First-principles data

compound; symmetry; case; functional; remark; result
the aqueous cleavage of the Si-N bond of Si(NH2)2F-NH2 (a cluster model of silicon nitride) by HF2⁻; -; 3 further explicit waters, etchant at 1 mol/L, associative path; LC-ωPBE-D3(BJ)/SMD//B3LYP-D4; this method missed its lab check; "Gibbs energy of the reactant complex relative to the separated reactants (25 °C) 32.6 kJ/mol; Gibbs energy of the first transition state relative to the separated reactants (Si-F forms, 25 °C) 41.6 kJ/mol; Gibbs energy of the first intermediate relative to the separated reactants (adduct, 25 °C) -29.5 kJ/mol; Gibbs energy of the second intermediate relative to the separated reactants (adduct, 25 °C) -30.2 kJ/mol; Gibbs energy of the second transition state relative to the separated reactants (Si-N breaks, 25 °C) -1.9 kJ/mol; Gibbs energy of the product complex relative to the separated reactants (25 °C) -62.5 kJ/mol"
O-site N dopant in a-InGaZnO4 (3 K/ps quench); -; original O coordination: 1 Zn at 1.96 Å, 1 Ga at 2.02 Å, 2 In at 2.19 and 2.26 Å, electron chemical potential at the CBM, referred to half a molecule each of N2 and O2; r²SCAN; "a learned potential made the glass; not checked against measurements, and a related check on crystals missed; a single hole may be bound too weakly; one site in one model"; formation energy (charge 0) 4.73 eV
Ge–O bond breaking by NH3(aq) in the oxide of SiGe modeled as a Ge(OH)3-OSiH3 cluster; -; microsolvated by 3 extra waters, 1 mol/L etchant, associative route; ωB97M-V/SMD//B3LYP-D4; this method missed its lab check; "electronic energy of the third intermediate relative to the separated reactants (adduct) -35.1 kJ/mol; electronic energy of the fourth transition state relative to the separated reactants (Ge-O breaks) -34.2 kJ/mol; electronic energy of the product complex relative to the separated reactants -58.5 kJ/mol"
polar orthorhombic (Pca21) HfO2 with Ba on 3.12% of the cation sites and compensating vacancies on 1.56% of the O sites; -; (111)-oriented film, ε = +2% (biaxial), one Hf31BaO63 special quasirandom structure, monodomain, x1 along the long cell axis, x3 along P referenced to fluorite; r²SCAN; not checked against measurements; piezoelectric constant d33,f of a clamped film (along its normal) -2.40 pm/V
amorphous indium-gallium oxide (1:2 In:Ga); -; "H atom (of a hydroxyl; nearest O at 0.973 and 2.33 Å; its O has Ga at 1.89 Å (which has 4 O), Ga at 2.00 Å (5 O)) at an O vacancy holding two H (charge +2; as one H on metal and a hydroxyl; the missing O was bonded to 4 Ga; nearest metals Ga at 1.8 Å, Ga at 2.0 Å, Ga at 2.2 Å, Ga at 2.2 Å and Ga at 3.3 Å)"; HSE06 on r2SCAN geometries; "such values missed their lab check, which had only other elements; a learned potential made the glass"; "quadrupole coupling C_Q of ²H 0.275 MHz; field-gradient asymmetry η 0.12"
adsorbed Ca atom on the Al termination of I4/mmm Al4Ca(112); -; ideal bulk truncation, energetically most favorable termination; RPBE; the same calculation in r2SCAN missed its lab check on pure metals' adatoms; "migration barrier (along [-110]) 0.61 eV; activation energy of diffusion, formation plus migration (along [-110], stoichiometric crystal at 300 °C) 1.67 eV; migration barrier (across [-110]) 1.14 eV; activation energy of diffusion, formation plus migration (across [-110], stoichiometric crystal at 300 °C) 2.20 eV"
quartz (silica); P3221, trigonal; B_{i} center, charge -1, C1 symmetry, local vibrational mode: the highest of 2, mainly a stretch of O-B; RPBE at r2SCAN's lattice; its lab check passed, but had no case like this; harmonic wavenumber 1442 cm-1
gas-phase dissociative ionization e⁻ + Hmmp → (CH3)2COH + CH2OMe⁺ + 2 e⁻; -; parent molecule: 1-methoxy-2-methyl-2-propanol; r2SCAN-D4//ωB97X-D3(BJ); -; thermochemical threshold energy at 0 K 10.30 eV